Simulation summary

LAK predicts that RuPd3Al4 (Im-3m) has a density of states within about 0.4 eV of the Fermi level of 0.386 states/eV per atom.
r²SCAN+D3(BJ) gives Se2Te6TiZr3 (P2/m, no. 10) (biaxially strained by +2% in the (001) plane, cell otherwise fixed) a density of states within about 0.4 eV of the Fermi level of 0.299 states/eV per atom, an energy relative to the unstrained cell of 5.369 meV/atom and a mean in-plane stress, positive in tension of 1.442 GPa.
PBEsol gives Cd2CuTi2Zr (I4/mmm, no. 139) a density of states within about 0.4 eV of the Fermi level of 1.122 states/eV per atom, a spin polarisation near the Fermi level of -3.08 % and a largest spin moment on one atom of 0.646 μB.
PBEsol+SOC predicts that Cr2Ni3Pt3 (Fmmm, no. 69) has a density of states within about 0.4 eV of the Fermi level of 1.245 states/eV per atom, a largest spin moment on one atom of 2.501 μB and a largest orbital moment on one atom, in size of 0.079 μB.
LDA gives Co10NbTa (C2/m, no. 12) a density of states within about 0.4 eV of the Fermi level of 1.267 states/eV per atom, a spin polarisation near the Fermi level of -26.86 % and a largest spin moment on one atom of 1.195 μB.
HSE06 gives In10NP (P2/m, no. 10) (remark: doubtful: the cells may differ in a second way, such as a distortion that only some of them made, so their differences needn't come from the stated change) a density of states within about 0.4 eV of the Fermi level of 0.308 states/eV per atom.
OFR2 predicts that Ni2Ta3 (I4/mmm, no. 139) has a density of states within about 0.4 eV of the Fermi level of 0.783 states/eV per atom.
AM05 gives Al2GaIr3Rh3Sc3 (Imm2, no. 44) a density of states within about 0.4 eV of the Fermi level of 0.241 states/eV per atom.
revTPSS predicts that B1 SSc has a density of states within about 0.4 eV of the Fermi level of 0.502 states/eV per atom.
optB88-vdW predicts that AgGa4Rh6Zn (I4/mmm, no. 139) has a density of states within about 0.4 eV of the Fermi level of 0.348 states/eV per atom.
PBEsol gives GeIn5 (P2/m, no. 10) a density of states within about 0.4 eV of the Fermi level of 0.448 states/eV per atom.
rVV10 predicts that Hf4SSe3Ta4 (I4mm, no. 107) has a density of states within about 0.4 eV of the Fermi level of 0.568 states/eV per atom, a shear modulus (Hill average) of 49.01 GPa, a Young's modulus (Hill average) of 120.7 GPa, an elastic constant C11 of 267.8 GPa, an elastic constant C12 of 39.50 GPa and an elastic constant C13 of 37.54 GPa.